Simulation summary

## orthorhombic LiS4Sm2Tl [Cmcm]
r2SCAN+rVV10 shifted to the HSE06 gap results
long-wavelength refractive index: 2.46
optical dielectric constant: 6.05
n(589 nm): 2.63
Δn (long-wavelength limit): 0.051
589 nm birefringence: 0.063
E_onset (direct absorption, α = 1/μm): 2.50 eV

## Nb3SIBr3Cl3 [P3m1]
r2SCAN+rVV10 shifted to the HSE06 gap results
long-wavelength refractive index: 2.59
optical dielectric constant: 6.72
n(589 nm): 2.45
Δn (long-wavelength limit): 0.397
589 nm birefringence: 0.237
E_onset (direct absorption, α = 1/μm): 1.68 eV